DFT results

| compound | system | method | remark | solute segregation energy to the lowest-energy site from a substitutional site in bulk Ir (negative if bound) [eV] |
|---|---|---|---|---|
| Ti at a Σ = 5 (001) twist boundary in fcc Ir | Γ = 1/0.74 atoms/nm² | DFT-PBEsol | the same calculation in r2SCAN missed its lab check | -0.18 |